Computed values

When RaCd₂P₂ (I4/mmm, No. 139) is calculated with r²SCAN, the formation energy is -0.63 eV per atom.
We ran N12 on SrCu₂Se₂ (P3̄m1, No. 164) (remark: doubtful: it includes the strain energy of another functional's geometry) and found that its formation energy is -0.75 eV per atom.
We ran r²SCAN+rVV10 on Y₂Ga₂I₅Cl₃ (P1, No. 1) and found that its formation energy is -1.64 eV per atom.
We ran HSE06 on MgAl₂Te₄ (Ama2, No. 40) and found that its formation energy is -0.69 eV per atom.
When Sc5In4Ga (P4/mmm) is calculated with MS1 (remark: doubtful: it includes the strain energy of another functional's geometry), the formation energy is -0.55 eV per atom.
We ran LDA on ordered Pd₅Se₀.₅S₀.₅ (P1̄, No. 2) (remark: doubtful: it includes the strain energy of another functional's geometry) and found that its formation energy is -0.08 eV per atom.
We ran HSE06 on YPdBi2 (P4/nmm) (remark: doubtful: it includes the strain energy of another functional's geometry) and found that its formation energy is -0.80 eV per atom.
We ran HSE06 on Ca₄Cu₂S₃O₃ (C2, No. 5) (remark: doubtful: it includes the strain energy of another functional's geometry) and found that its formation energy is -1.75 eV per atom.
When MnFe7Pt3Ni3 (P4mm) is calculated with SevenNet-0 (machine-learned potential), the formation energy is -0.07 eV per atom.
When BaAgCuS₂ (Cmme, No. 67) is calculated with LDA, the formation energy is -1.06 eV per atom.
When Co₂AuCu₃Sn₆ (P312, No. 149) is calculated with LDA (remark: doubtful: it includes the strain energy of another functional's geometry), the formation energy is -0.11 eV per atom.
We ran PET-OMat-S (machine-learned potential) on Y₃MnAl₃Ge₂ (P6̄2m, No. 189) (remark: not the ground state) and found that its formation energy is -0.66 eV per atom.
We ran PBEsol on ZnGa₂Se₃Te (C2, No. 5) and found that its formation energy is -0.53 eV per atom.
We ran LDA on Ge₇Sb (R3m, No. 160) and found that its formation energy is 0.28 eV per atom.
When La₂Os₄Ga₃CuC₂ (I4mm, No. 107) is calculated with PET-MAD-S 1.6 (machine-learned potential), the formation energy is -0.26 eV per atom.
We ran PBEsol on BaAl₂Sn₂ (I4/mmm, No. 139) and found that its formation energy is -0.32 eV per atom.
When Mn₃IrSi (P2₁3, No. 198) is calculated with GAM (remark: doubtful: it includes the strain energy of another functional's geometry), the formation energy is -0.38 eV per atom.
When Sr₂Pd₂Zn₃ (C2/m, No. 12) is calculated with PBEsol, the formation energy is -0.48 eV per atom.
We ran PET-OMat-S (machine-learned potential) on Pd₂Cd₅In (P3m1, No. 156) and found that its formation energy is -0.25 eV per atom.
When Sr₃CaN₂H₂ (R3̄m, No. 166) is calculated with HSE06, the formation energy is -0.66 eV per atom.
When Ga₂AlN₂As (P3m1, No. 156) is calculated with r²SCAN, the formation energy is -0.49 eV per atom.
When Cs₃RbKNaAs₂ (P3m1, No. 156) is calculated with r²SCAN, the formation energy is -0.44 eV per atom.
We ran HSE06 on LaSnO₂Br (Fmm2, No. 42) and found that its formation energy is -2.39 eV per atom.
We ran SCAN+rVV10 on InAl₂As₃ (Cmc2₁, No. 36) (remark: doubtful: it includes the strain energy of another functional's geometry) and found that its formation energy is -0.48 eV per atom.